{"formula": "amorphous HfO2 with 6.7 OH per 100 Å² of surface", "case": "reaction Ru(dmbd)(CO)3 → Ru(dmbd)(CO)2* + CO (Ru(dmbd)(CO)3 = tricarbonyl(2,3-dimethylbutadiene)ruthenium), 1.19 nm² cell", "xc": "ωB97M-V//r²SCAN+rVV10", "remark": "r2SCAN+rVV10 missed its lab check on barriers; one patch of a glass that a learned potential made; other bonds change too; the saddle may be that of another motion", "activation barrier from the adsorbed state [eV]": 2.09, "ETS relative to the separated reactants [eV]": 0.91}
{"formula": "cluster of 3 Ti atoms on the bare RuO2(110) surface", "case": "lowest form found, including any reaction with the surface", "xc": "DFT (PBEsol)", "remark": "it reacts with the surface, and a lower structure may well be missing; the slab's magnetism may be an artefact", "d_min(Ti-Ti) in the cluster [Å]": 3.08, "closest contact with a surface O atom [Å]": 1.85, "Σq_Bader over the cluster atoms [e]": 5.71, "net spin magnetisation of the cluster by Hirshfeld partitioning [μ_B]": 0.0, "cluster–support adhesion energy, E_adh (gas-phase cluster fixed in the adsorbed geometry as reference, positive for binding) [eV]": 24.75}
{"formula": "hexagonal gallium mononitride", "case": "substitutional silicon impurity at the nitrogen site, net spin 0 μB at charge +3 and 1 μB at charge +2", "xc": "DD-r²SCAN", "remark": "it has rearranged away from the named sites; one charge is never the lowest (negative U); the same atoms are lower as another defect; such values missed their lab check", "vertical emission energy for radiative capture of an electron by the defect in charge state +3 [eV]": 1.41, "vertical absorption energy for exciting an electron from the defect at charge +2 to the conduction band [eV]": 2.70, "Eem^vert (h⁺ capture, initial q = +2) [eV]": 0.99, "vertical photoionization energy for hole emission from charge state +3 [eV]": 2.28}
{"formula": "InCl2(NiPr2)(g) dissociating to InCl2(g) and NiPr2(g)", "xc": "PBE0-D3(BJ)//ωB97X-D3(BJ)", "remark": "not checked against measurements", "energy required to break the bond at T = 0 K [eV]": 2.27}